First-principles data

Within SOGGA, LaAu₁₀Ag₂ [P1̄] is found to have a near-Fermi-level density of states (DOS, window half-width ≈ 0.4 eV) of 0.305 states/eV per atom.